Calculated properties

Within r²SCAN, an In atom (bonded to 6 O; 3.35 Å from the defect) at an O vacancy holding two H (charge 0; as two H on metals; the missing O was bonded to 2 In, 1 Ga and 1 Zn; nearest metals Ga at 1.7 Å, Zn at 2.0 Å, In at 2.2 Å, In at 2.6 Å and Zn at 3.3 Å) in InGaZnO4 quenched into the amorphous state at 3 K ps⁻¹ (remark: such values missed their lab check, which had only other elements; a learned potential made the glass) is found to have a quadrupole coupling C_Q of ¹¹⁵In of 363 MHz and a field-gradient asymmetry η of 0.26.